[PBEsol ΔSCF on r²SCAN+rVV10 geometries] pristine molybdenum (110) substrate, C atom (bonded to H and 2 C, and to Mo of the surface; C-C 1.45 Å, C-surface Mo 2.20 Å; one of 3 alike) of intact adsorbed aniline, coverage 0.89 × 10¹⁴ cm⁻² (remark: not checked against measurements): core-level C 1s binding-energy shift (relative to C bonded to H and 2 C in gaseous aniline, 1.39 and 1.40 Å from its heavy neighbours, after adding the adsorbate-free surface's work function) = -0.83 eV
[HSE06 ΔSCF on r²SCAN+rVV10 geometries] amorphous InGaZnO₄ with a surface OH density of 6.9 nm⁻², C atom (bonded to H, 2 C and Hf; one of 5 alike) of intact adsorbed HfCp(NMe2)3, coverage 0.86 × 10¹⁴ cm⁻² (remark: not checked against measurements; one small patch, and a learned potential made the glass; the surface is metastable, as it has a lower form): core-level C 1s binding-energy shift (relative to C bonded to H, 2 C and Hf in gaseous HfCp(NMe2)3) = -0.37 eV